Computed values

[r2SCAN-D4//ωB97X-D3(BJ)] gas-phase dissociative electron attachment e⁻ + In(dmp) → In⁻ + dmp, dmp: 3-dimethylaminopropyl (remark: not checked against measurements; an atom's spin-orbit lowering may be too small): minimum energy thermochemically required for the reaction at 0 K = 1.85 eV
[PBE0-D3(BJ)//ωB97X-D3(BJ)] dissociative electron capture by gaseous TiCl4(NH3) to give TiCl3(NH3) + Cl⁻ (remark: not checked against measurements): minimum energy thermochemically required for the reaction at 0 K = -0.33 eV
[CCSD(T)//ωB97X-D3(BJ)] dipolar dissociation (DD) channel e⁻ + AsF2Br → F⁻ + [AsFBr]⁺ + e⁻ (gas phase) (remark: not checked against measurements): minimum energy thermochemically required for the reaction at 0 K = 10.03 eV
[r2SCAN-D4//ωB97X-D3(BJ)] the gas-phase dissociative electron attachment e⁻ + TaH2Cl3 → TaH2Cl2 + Cl⁻ (remark: not checked against measurements): minimum energy thermochemically required for the reaction at 0 K = 0.76 eV
[r2SCAN-D4//ωB97X-D3(BJ)] dipolar dissociation (DD) channel e⁻ + CoBr(CO) → Br⁻ + [Co(CO)]⁺ + e⁻ (gas phase) (remark: not checked against measurements): minimum energy thermochemically required for the reaction at 0 K = 8.08 eV
[ωB97M-V//ωB97X-D3(BJ)] dissociative electron capture by gaseous SbHF to give SbH + F⁻ (remark: not checked against measurements): minimum energy thermochemically required for the reaction at 0 K = 0.87 eV
[r2SCAN-D4//ωB97X-D3(BJ)] F-loss channel forming LuF2⁻ in DEA to gaseous LuF3 (remark: not checked against measurements): minimum energy thermochemically required for the reaction at 0 K = 5.21 eV
[ωB97M-V//ωB97X-D3(BJ)] the gas-phase dissociative electron attachment e⁻ + MoO2Cl(OiPr) → MoO2(OiPr) + Cl⁻ (remark: not checked against measurements): minimum energy thermochemically required for the reaction at 0 K = 0.64 eV
[ωB97M-V//ωB97X-D3(BJ)] the gas-phase dissociative electron attachment e⁻ + SnH(OMe)3 → Sn(OMe)3⁻ + H (remark: not checked against measurements): minimum energy thermochemically required for the reaction at 0 K = -0.13 eV
[PBE0-D3(BJ)//ωB97X-D3(BJ)] gas-phase dissociative electron attachment e⁻ + Se(tBu)Cl → Se(tBu) + Cl⁻ (remark: not checked against measurements): minimum energy thermochemically required for the reaction at 0 K = -0.73 eV
[B2GP-PLYP-D3(BJ)//ωB97X-D3(BJ)] SnF3⁻ formation from gaseous SnF3(NH2) by electron-induced dipolar dissociation with loss of NH2⁺ (remark: not checked against measurements): minimum energy thermochemically required for the reaction at 0 K = 9.98 eV
[B2GP-PLYP-D3(BJ)//ωB97X-D3(BJ)] gas-phase dissociative ionization e⁻ + AlCl2(hfac) → AlCl(hfac) + Cl⁺ + 2 e⁻, hfac: hexafluoroacetylacetonato (remark: not checked against measurements): minimum energy thermochemically required for the reaction at 0 K = 17.43 eV
[r2SCAN-D4//ωB97X-D3(BJ)] gas-phase electron–Si(SiH3)F collision process yielding the Si(SiH3)⁺ fragment ion, a neutral F atom and 2 free electrons (remark: not checked against measurements): minimum energy thermochemically required for the reaction at 0 K = 13.74 eV
[CCSD(T)//ωB97X-D3(BJ)] electron-induced heterolysis La(NH2)3 → La(NH2)2⁺ + NH2⁻ in the gas phase (remark: not checked against measurements): minimum energy thermochemically required for the reaction at 0 K = 8.16 eV
[ωB97M-V//ωB97X-D3(BJ)] gas-phase ion-pair formation e⁻ + CF3SO3H → CF3SO2⁺ (as loosely held pieces) + OH⁻ + e⁻, parent molecule: trifluoromethanesulfonic acid (remark: not checked against measurements): minimum energy thermochemically required for the reaction at 0 K = 11.40 eV
[r2SCAN-D4//ωB97X-D3(BJ)] the gas-phase dissociative ionization e⁻ + Hf(NMe2)(OMe) → Hf(OMe) + NMe2⁺ + 2 e⁻ (remark: not checked against measurements; a ground state's spin is unsure; the ion is taken intact, though it has a lower isomer): minimum energy thermochemically required for the reaction at 0 K = 12.19 eV
[CCSD(T)//ωB97X-D3(BJ)] dipolar dissociation (DD) channel e⁻ + PtCl(CO)2 → Cl⁻ + [Pt(CO)2]⁺ + e⁻ (gas phase) (remark: not checked against measurements): minimum energy thermochemically required for the reaction at 0 K = 7.51 eV
[CCSD(T)//ωB97X-D3(BJ)] gas-phase dissociative electron attachment e⁻ + nPrCHO → CH3CH2CH2CO⁻ + H, parent molecule: butanal (remark: not checked against measurements): minimum energy thermochemically required for the reaction at 0 K = 3.32 eV
[ωB97M-V//ωB97X-D3(BJ)] gas-phase dissociative electron attachment e⁻ + Sn(nBu)Cl3 → SnCl3 + nBu⁻ (remark: not checked against measurements): minimum energy thermochemically required for the reaction at 0 K = 2.89 eV
[B2GP-PLYP-D3(BJ)//ωB97X-D3(BJ)] dissociative electron capture by gaseous HfI2 to give HfI + I⁻ (remark: not checked against measurements; spin-contaminated): minimum energy thermochemically required for the reaction at 0 K = 1.02 eV
[B2GP-PLYP-D3(BJ)//ωB97X-D3(BJ)] gas-phase dissociative electron attachment e⁻ + Hf(NH2)3(NMe2) → Hf(NH2)3 + NMe2⁻ (remark: not checked against measurements): minimum energy thermochemically required for the reaction at 0 K = 3.68 eV
[r2SCAN-D4//ωB97X-D3(BJ)] dissociative electron capture by gaseous Hf(O)H2 to give HfH2 + O⁻ (remark: not checked against measurements): minimum energy thermochemically required for the reaction at 0 K = 6.53 eV
[r2SCAN-D4//ωB97X-D3(BJ)] gas-phase dissociative ionization e⁻ + ZrEtCl2 → ZrCl2⁺ + C2H5 + 2 e⁻ (remark: not checked against measurements): minimum energy thermochemically required for the reaction at 0 K = 10.05 eV
[ωB97M-V//ωB97X-D3(BJ)] the gas-phase ion-pair formation e⁻ + c-C5F8 → C5F7⁺ (SMILES F[C]1C(F)=C(F)C(F)(F)C1(F)F) + F⁻ + e⁻, parent molecule: octafluorocyclopentene (remark: not checked against measurements): minimum energy thermochemically required for the reaction at 0 K = 9.79 eV